Simulation summary

[LDA] TlAlF4 (P4/mmm), -1.5% uniaxial strain along [001]: ΔE vs. the undeformed cell = 0.976 meV per atom, uniaxial stress (tension positive) = -1.506 GPa
[PBE+D3] Al2AsSb (R3m), +1.5% biaxial strain in the (0001) plane: ΔE vs. the undeformed cell = 4.727 meV per atom, average in-plane normal stress (+ tensile, − compressive) = 1.863 GPa
[PBEsol] ZnTe (P6_3mc, no. 186), +1% uniaxial strain along [0001]: ΔE vs. the undeformed cell = 0.604 meV per atom, uniaxial stress (tension positive) = 0.847 GPa
[r2SCAN+rVV10] LaCrGe3 (P6_3/mmc, no. 194), -3% biaxial strain in the (0001) plane (remark: doubtful): ΔE vs. the undeformed cell = 30.07 meV per atom, average in-plane normal stress (+ tensile, − compressive) = -8.869 GPa
[MACE-MPA-0 (machine-learned potential)] 14H-SiC (P3m1, no. 156), -1.6% biaxial strain in the (0001) plane: ΔE vs. the undeformed cell = 9.826 meV per atom, average in-plane normal stress (+ tensile, − compressive) = -9.541 GPa
[r²SCAN] FeIr3Sn4 (R3, no. 146), +2.4% biaxial strain in the (0001) plane (remark: not the ground state; doubtful: it includes the strain energy of another functional's geometry): ΔE vs. the undeformed cell = -1.251 meV per atom
[PET-MAD-S 1.6 (machine-learned potential)] Ta4Nb4As3P5 (Pm, no. 6), -0.8% uniaxial strain along [100]: ΔE vs. the undeformed cell = 0.753 meV per atom, uniaxial stress (tension positive) = -1.826 GPa
[PET-OMAD-S (machine-learned potential)] PbSe, sheet, +4.8% biaxial strain in its plane: ΔE vs. the undeformed cell = 44.98 meV per atom, mean in-plane stress (σxx + σyy)/2 (negative in compression) = 2.803 N/m
[PET-MAD-S 1.6 (machine-learned potential)] C54-TiSi2, -1.6% biaxial strain in the (010) plane: ΔE vs. the undeformed cell = 9.462 meV per atom, average in-plane normal stress (+ tensile, − compressive) = -7.191 GPa
[SevenNet-0 (machine-learned potential)] Nb3VO8 (P2/m, no. 10), -4.5% biaxial strain in the (001) plane: ΔE vs. the undeformed cell = 22.04 meV per atom, average in-plane normal stress (+ tensile, − compressive) = -6.429 GPa
[CHGNet 0.3.0 (machine-learned potential)] Sr2HfTiO6 (P4/mmm, no. 123), -1.5% biaxial strain in the (100) plane: ΔE vs. the undeformed cell = 5.725 meV per atom, average in-plane normal stress (+ tensile, − compressive) = -4.601 GPa
[PBE] elpasolite Cs2KInF6 (Fm-3m), +1.5% shear strain between [110] and [001]: ΔE vs. the undeformed cell = 0.179 meV per atom, τ = 0.169 GPa
[WC] rhombohedral BaTiO3, +3% biaxial strain in the (0001) plane, other dimensions held: ΔE vs. the undeformed cell = 22.22 meV per atom, average in-plane normal stress (+ tensile, − compressive) = 8.421 GPa
[PBE+D3(BJ)] α-HgI2 (P42/nmc), +2.4% biaxial strain in the (001) plane: ΔE vs. the undeformed cell = 2.546 meV per atom, average in-plane normal stress (+ tensile, − compressive) = 0.419 GPa
[bond-order (force field)] ordered Cd0.75Zn0.25Te (Cm, no. 8), -3% biaxial strain in the (001) plane: ΔE vs. the undeformed cell = 12.12 meV per atom, average in-plane normal stress (+ tensile, − compressive) = -2.019 GPa
[PET-MAD-S 1.6 (machine-learned potential)] KScO2 (R-3m, no. 166), +1.5% uniaxial strain along [1-100]: ΔE vs. the undeformed cell = 1.951 meV per atom, uniaxial stress (tension positive) = 2.988 GPa